Computed values

formula, space group, functional, remark, mean electron mass [electron masses]
tetragonal Cd1 Cu2 O2 Se2 Sr2, "I4/mmm, #139", r²SCAN, -, 0.17
monoclinic H3 I3 Se3 Ti1 Zr2, "Cm, #8", DFT-LDA, -, 0.91
Sr2SI2, P-3m1, vdW-DF2, -, 0.66
tetragonal beryllium magnesium tin antimonide (BeMgSn2Sb4), "I-42m, #121", TASK, doubtful: the gap is so narrow that the bands may be inverted, 0.12